Simulation summary

r2SCAN+rVV10 predicts that the band of the C-H stretch of CH bonded to two C and Ru (4 modes per cell) at the reacting site before the step O-Ru(EtCp)* + N2H4 → O-Ru(NHNH2)* + EtCpH (earlier: Ru(EtCp)(dmpd) binds at O-H and loses dmpd as Hdmpd; dmpd = 2,4-dimethylpentadienyl) on α-cristobalite SiO₂(101) with a single-silanol density of 4.9 nm⁻² (lateral cell size 1.6 nm²) (remark: such values missed their lab check in r2SCAN+rVV10) has a harmonic wavenumber of the band's lowest mode of 3192 cm-1 and a harmonic wavenumber of the band's highest mode of 3216 cm-1.